Computed values

Hf$_2$V$_2$C$_3$ [C2/m], (001) surface plane, 14.9 Å film; DFT-PBEsol; N(E) within ~0.2 eV of E$_F$ 0.510 states/eV per atom; electron spin polarization in an energy window around E$_F$ 5.02 %; maximum site-projected spin moment 0.574 μB
Sn$_3$Ge$_5$Si$_4$ [Cm], neutral Sn on the Si site (next to 1 Ge and 3 Sn), 36-atom cell, from the pure elements; DFT (LDA) (remark: doubtful: it includes the strain energy of another functional's geometry); formation energy E$_f$ 0.04 eV
GaAl4N5 [I-4]; DFT-HSE06; cell parameter a 6.941 Å; c lattice constant 4.391 Å; theoretical density 3.889 g cm⁻³; avg. NN distance r$_{NN}$ 1.894 Å; minimum interatomic distance 1.887 Å
Ca$_2$CuO$_3$ [Immm], P on the Cu site, 1 in 5; SOGGA; N(E) within ~0.4 eV of E$_F$ 0.128 states/eV per atom
Tm$_2$Au$_2$In [P4/mbm], (100) surface plane, 3.9 Å film; DFT (LDA); N(E) within ~0.2 eV of E$_F$ 7.241 states/eV per atom; electron spin polarization in an energy window around E$_F$ -90.56 %; maximum site-projected spin moment 1.191 μB
tetragonal SnO, B on the Sn site, 1 in 16; r2SCAN+D3(BJ); ΔE$_{sub}$ 0.08 eV
Hf3MnN [Cmcm]; DFT-r2SCAN; N(E) within ~0.4 eV of E$_F$ 0.799 states/eV per atom; Hill shear modulus 74.78 GPa; Young's modulus (Voigt–Reuss–Hill average) 197.7 GPa; Poisson's ratio (Voigt–Reuss–Hill average) 0.322; longitudinal wave speed c$_L$ in a polycrystal 4.689 km s⁻¹; transverse acoustic velocity v$_T$ in polycrystalline form 2.405 km s⁻¹
BaSb2O6 [P-31m]; MACE-MPA-0 (machine-learned potential); Hill shear modulus 42.76 GPa; Young's modulus (Voigt–Reuss–Hill average) 109.5 GPa; elastic constant C$_{11}$ 200.3 GPa; elastic constant C$_{12}$ 85.76 GPa; elastic constant C$_{13}$ 36.92 GPa; elastic constant C$_{33}$ 98.06 GPa
YSc$_2$In$_3$Te$_6$ [C2/m]; DFT-HSE06 (remark: doubtful: it includes the strain energy of another functional's geometry); ΔH$_f$ -1.05 eV atom⁻¹
La$_5$Sn$_2$Ge [Pbam]; DFT-r2SCAN; N(E) within ~0.4 eV of E$_F$ 0.902 states/eV per atom
VCr$_2$ [I4/mmm], (001) surface plane, 8.6 Å film; DFT-PBEsol; total magnetic moment per atom 0.63 Bohr magnetons per atom
Y3Zr3TaN8 [R-3m], neutral Y interstitial, 60-atom cell, from the pure elements; optB88-vdW (remark: doubtful: it includes the strain energy of another functional's geometry); formation energy E$_f$ -3.75 eV